Calculated properties

Co₂Al₅ (C2/m) | AM05 (remark: doubtful: it includes the strain energy of another functional's geometry) | E_f -0.34 eV atom⁻¹; vs measured: Co2Al5 (hexagonal, P63/mmc): formation enthalpy = -70 kcal/mol
Al₂B₃As₄P (Cm) | PET-MAD-S 1.6+D3(BJ) (machine-learned potential) | E_f -0.16 eV atom⁻¹
Al₅BN₆ (P-62m) | rev-vdW-DF2 | E_f -1.03 eV atom⁻¹
ordered Cs₀.₅Rb₀.₅BaI₃ (Pmn2₁) | PBEsol | E_f -1.90 eV atom⁻¹
NbV₂Si₆ (C222) | PBEsol | E_f -0.59 eV atom⁻¹
ordered In₀.₈Al₀.₂P₀.₆As₀.₄ (Cm) | MACE-MPA-0 (machine-learned potential) | E_f -0.30 eV atom⁻¹
Sr₄Sn₂BiSbP₄ (I4mm) | PBE | E_f -0.72 eV atom⁻¹
Ga3Al2P5 (Cm) | PBE+D4 (remark: doubtful: it includes the strain energy of another functional's geometry) | E_f -0.50 eV atom⁻¹
KAlF₄ (potassium aluminium tetrafluoride) (I-4m2) | PW91 (remark: doubtful: it includes the strain energy of another functional's geometry) | E_f -3.34 eV atom⁻¹
CoPtSi₂ (Pmn2₁) | MACE-MPA-0 (machine-learned potential) | E_f -0.61 eV atom⁻¹
ordered Sn₀.₂₅Si₀.₇₅ (P2/m) | SCAN (remark: doubtful: it includes the strain energy of another functional's geometry) | E_f 0.14 eV atom⁻¹
ordered HgTe₀.₂₅S₀.₇₅ (P-43m) | PET-OMat-S+D3(BJ) (machine-learned potential) | E_f -0.15 eV atom⁻¹
ordered Si₀.₂₅Ge₀.₇₅O₂ (P3m1) | PBEsol | E_f -1.78 eV atom⁻¹
ordered MgSi₀.₅Ge₀.₅O₃ (Cm) | r2SCAN (remark: doubtful: it includes the strain energy of another functional's geometry) | E_f -2.72 eV atom⁻¹
AlGa₅As₆ (P31m) | PET-OMAD-S (machine-learned potential) | E_f -0.33 eV atom⁻¹
high-temperature tetragonal niobyl phosphate | SevenNet-0+D3(BJ) (machine-learned potential) | E_f -2.47 eV atom⁻¹
Mg₂CdZn₃O₆ (C2) | r2SCAN+D3(BJ)-ATM (remark: doubtful: it includes the strain energy of another functional's geometry) | E_f -1.95 eV atom⁻¹
YLuS₃ (R32) | PBEsol (remark: doubtful: it includes the strain energy of another functional's geometry) | E_f -2.08 eV atom⁻¹
C54 titanium digermanide (Fddd) | r2SCAN | E_f -0.40 eV atom⁻¹
CdCl2-type NiI2 (R-3m), sheet, 1 layer | LDA (remark: not the ground state; doubtful: it includes the strain energy of another functional's geometry) | E_f -0.34 eV atom⁻¹
ordered Hf₀.₅Zr₀.₅SiO₄ (I-4m2) | r2SCAN | E_f -3.44 eV atom⁻¹
YSc3HfZrO10 (Cm) | r2SCAN | E_f -3.86 eV atom⁻¹
Ti₂TaPd₃Si₂Ge (Pm) | PBE (remark: doubtful: it includes the strain energy of another functional's geometry) | E_f -0.68 eV atom⁻¹
VS₂ (vanadium(IV) sulfide) (P-3m1), nanosheet, 1 monolayer | PBE+D3(BJ) | E_f -0.89 eV atom⁻¹